{"formula": "CaYSc2Se4", "sg": "P2/m, #10", "case": "neutral interstitial Y, 32-atom cell, from the pure elements", "xc": "PET-MAD-S 1.6 (machine-learned potential)", "remark": "doubtful: the cell, or its vacuum, may be too small for this result", "formation enthalpy [eV]": 4.30}
{"formula": "Sr2RhPt3Si4", "sg": "P-4m2, #115", "case": "neutral interstitial Pt, 30-atom cell, from the pure elements", "xc": "AM05", "remark": "doubtful: it includes the strain energy of another functional's geometry", "formation enthalpy [eV]": 1.67}
{"formula": "InGa6AlN8", "sg": "F-43m, #216", "case": "neutral Cu interstitial defect, 32-atom cell, from the pure elements", "xc": "HSE06", "remark": "doubtful: it includes the strain energy of another functional's geometry", "formation enthalpy [eV]": 4.99}
{"formula": "KAcSeTe", "sg": "R3m, #160", "case": "neutral Se-on-Te antisite defect, 28-atom cell, from the pure elements", "xc": "r2SCAN", "formation enthalpy [eV]": -0.63}
{"formula": "Nb2V2CN3", "sg": "P3m1, #156", "case": "neutral interstitial N, 32-atom cell, from the pure elements", "xc": "PBEsol", "formation enthalpy [eV]": 3.58}
{"formula": "Cd2Zn2Se3Te", "sg": "Pm, #6", "case": "neutral interstitial Te, 32-atom cell, from the pure elements", "xc": "optB88-vdW", "remark": "doubtful: it includes the strain energy of another functional's geometry", "formation enthalpy [eV]": 2.26}
{"formula": "LiAgPb2Cl6", "sg": "R3", "case": "neutral Cl vacancy (site 1 of 2), 40-atom cell, from the pure elements", "xc": "r2SCAN", "formation enthalpy [eV]": 3.31}
{"formula": "IrNi3Si4", "sg": "R3, #146", "case": "neutral Ni vacancy, 32-atom cell, from the pure elements", "xc": "r2SCAN", "formation enthalpy [eV]": 0.91}
{"formula": "TiMoSe4", "sg": "Cm, #8", "case": "neutral Mo-on-Ti antisite defect, 36-atom cell, from the pure elements", "xc": "r2SCAN+D3(BJ)", "formation enthalpy [eV]": 0.95}
{"formula": "TaNb4Cu4Si4", "sg": "I4/m", "case": "neutral Cu vacancy, 26-atom cell, from the pure elements", "xc": "PET-OMat-S (machine-learned potential)", "formation enthalpy [eV]": 1.23}
{"formula": "Au12In3Bi", "sg": "Amm2, #38", "case": "neutral In vacancy (site 2 of 2), 32-atom cell, from the pure elements", "xc": "PET-OMat-S (machine-learned potential)", "formation enthalpy [eV]": 1.15}
{"formula": "Mg2Pt4AlSi3", "sg": "P-4m2, #115", "case": "neutral Pt-on-Mg antisite defect, 40-atom cell, from the pure elements", "xc": "r2SCAN", "formation enthalpy [eV]": 0.70}
{"formula": "Sc3RuGa3Ge2", "sg": "P31m", "case": "neutral Ga-on-Ge antisite, 54-atom cell, from the pure elements", "xc": "r2SCAN+D3(BJ)-ATM", "formation enthalpy [eV]": 0.26}
{"formula": "HfTaSe4", "sg": "P-3m1, #164", "case": "neutral Ta-on-Hf antisite defect, 36-atom cell, from the pure elements", "xc": "PET-OMAD-S (machine-learned potential)", "remark": "doubtful: it includes the strain energy of another functional's geometry", "formation enthalpy [eV]": 1.65}
{"formula": "Ga3AlSe2S2", "sg": "P3m1, #156", "case": "neutral Ga-on-Se antisite defect (site 1 of 2), 32-atom cell, from the pure elements", "xc": "PBEsol", "remark": "doubtful: it includes the strain energy of another functional's geometry", "formation enthalpy [eV]": 2.90}
{"formula": "Na2RhF6", "sg": "P-31m", "case": "neutral H interstitial, 27-atom cell, from the pure elements", "xc": "PBEsol", "remark": "doubtful", "formation enthalpy [eV]": -1.31}
{"formula": "MgNbPd6", "sg": "P4/mmm, #123", "case": "neutral Mg vacancy, 32-atom cell, from the pure elements", "xc": "PBEsol", "formation enthalpy [eV]": 3.57}
{"formula": "NbTe5", "sg": "Cmcm", "case": "neutral Te-on-Nb antisite, 36-atom cell, Nb-rich", "xc": "rev-vdW-DF2", "remark": "doubtful: it includes the strain energy of another functional's geometry", "formation enthalpy [eV]": 3.13}
{"formula": "MgHg2Zn2S5", "sg": "R3m", "case": "neutral O interstitial, 30-atom cell, from the pure elements", "xc": "r2SCAN", "formation enthalpy [eV]": -0.53}
{"formula": "Co3Ag2Cu3", "sg": "Cm, #8", "case": "neutral Cu-on-Co antisite defect (next to 2 Ag, 4 Co and 6 Cu), 24-atom cell, from the pure elements", "xc": "HSE06", "remark": "doubtful: it includes the strain energy of another functional's geometry", "formation enthalpy [eV]": -0.68}
{"formula": "FeMnAl2", "sg": "P4/mmm, #123", "case": "neutral Fe vacancy, 32-atom cell, from the pure elements", "xc": "r2SCAN+rVV10", "remark": "doubtful: it relaxed to a cell whose proportions differ from the given one's by over 8%", "formation enthalpy [eV]": 0.43}
{"formula": "Ca2Ir5B4", "sg": "Fmmm", "case": "neutral Ir vacancy (site 3 of 3), 44-atom cell, from the pure elements", "xc": "r2SCAN+SOC", "formation enthalpy [eV]": 3.12}
{"formula": "Li2MgZnN2", "sg": "R3m, #160", "case": "neutral Zn vacancy, 24-atom cell, from the pure elements", "xc": "PBEsol", "formation enthalpy [eV]": 2.70}
{"formula": "Na2CdMnCl6", "sg": "R3, #146", "case": "neutral interstitial Mn, 30-atom cell, from the pure elements", "xc": "MS0", "remark": "doubtful: it includes the strain energy of another functional's geometry", "formation enthalpy [eV]": 1.76}
{"formula": "SrGa6", "sg": "P4/mmm, #123", "case": "neutral H interstitial defect, 28-atom cell, Sr-rich", "xc": "LDA", "remark": "doubtful: it includes the strain energy of another functional's geometry", "formation enthalpy [eV]": 1.04}
{"formula": "Mg14GaSn", "sg": "P-6m2, #187", "case": "neutral Ga-on-Mg antisite defect (next to 12 Mg), 32-atom cell, from the pure elements", "xc": "SevenNet-0 (machine-learned potential)", "formation enthalpy [eV]": -0.34}
{"formula": "Co3Ga3Ge", "sg": "R-3m", "case": "neutral Ge vacancy, 28-atom cell, from the pure elements", "xc": "r2SCAN+rVV10", "remark": "doubtful: it includes the strain energy of another functional's geometry", "formation enthalpy [eV]": 1.44}
{"formula": "SnSi3O8", "sg": "C2, #5", "case": "neutral Si vacancy (site 1 of 2), 24-atom cell, from the pure elements", "xc": "r2SCAN", "formation enthalpy [eV]": 16.62}
{"formula": "BaRuSbO6", "sg": "P312", "case": "neutral Ba interstitial, 27-atom cell, from the pure elements", "xc": "r2SCAN", "formation enthalpy [eV]": -3.66}
{"formula": "Cd3ZnSn2O8", "sg": "Pm, #6", "case": "neutral O vacancy (site 3 of 8), 28-atom cell, from the pure elements", "xc": "PBEsol", "formation enthalpy [eV]": 3.44}
{"formula": "Cd3Zn2SSe4", "sg": "Cm, #8", "case": "neutral interstitial Se, 30-atom cell, from the pure elements", "xc": "r2SCAN", "formation enthalpy [eV]": 1.71}
{"formula": "MgGa5", "sg": "C2/m, #12", "case": "neutral Mg vacancy, 36-atom cell, Mg-rich", "xc": "PBEsol", "remark": "doubtful", "formation enthalpy [eV]": 0.68}